| crystal | symmetry | case | theory | remark | result |
|---|---|---|---|---|---|
| tetragonal GaLiGeO<sub>4</sub> | P4<sub>1</sub>22 | - | r²SCAN | - | ρ 5.31 g/cm^3; energy above the convex hull of competing phases 18 meV atom⁻¹; crystal binding energy relative to isolated atoms 4.86 eV per atom |
| orthorhombic CdK<sub>2</sub>GeSe<sub>4</sub> | Pca2<sub>1</sub> | - | r2SCAN+rVV10 | - | formation energy -0.93 eV per atom |
| NiAs-type RhTe | - | - | r²SCAN | - | hyperbolic window width ΔE 0.00 eV; chroma C* 13; color coordinate L* 82; a* value -3; b* value 13; minimum plasma energy over polarizations 5.36 eV |
| tetragonal BeSiN<sub>2</sub>(110) surface | P-42c | - | r2SCAN+rVV10 | - | surface energy 2.96 J/m² |
| Re3OsN | P63mc | - | PBEsol | - | ρ 20.32 g/cm^3; energy above the convex hull of competing phases 12 meV atom⁻¹; DOS at E<sub>F</sub> 0.38 per eV per atom |
| OsIrAlSi3 | Aea2 | (011) surface | r²SCAN | may be polar | surface energy 1.71 J/m² |
| Tm5Mg2S8 | I4/mmm | - | r²SCAN | - | formation energy -2.10 eV per atom |
| tetragonal Mo<sub>3</sub>Si<sub>4</sub> (molybdenum silicide) | I4/mmm | (110) facet | r²SCAN | - | surface energy 2.18 J/m² |
| tetragonal ScNb<sub>5</sub>C<sub>6</sub> (scandium niobium carbide) | P4/mmm | spin-orbit: if heavy | anisotropic Eliashberg theory in r2SCAN | - | anisotropic Migdal–Eliashberg critical temperature T<sub>c</sub> (r²SCAN, SOC-corrected where applicable) 14.8 K |
| Sc2Zr2O | Fd-3m | (100) surface | r2SCAN+rVV10 | - | surface energy 1.15 J/m² |
| TaVMnCo2NiSb3 | Cm | - | r²SCAN | - | ρ 8.98 g/cm^3; energy above the convex hull of competing phases 36 meV atom⁻¹; crystal binding energy relative to isolated atoms 4.45 eV per atom; DOS at E<sub>F</sub> 0.43 per eV per atom |
| CsRbAl6Ge2Sb4 | Pm | temperature: 300 | HSE06 | - | relative contribution of four-phonon processes to the scattering of heat-carrying modes at 300 K, from the Boltzmann transport equation with HSE06 26.8 %; HSE06 BTE mean free path Λ<sub>50</sub> at 50% thermal conductivity accumulation at 300 K 4.3 nm |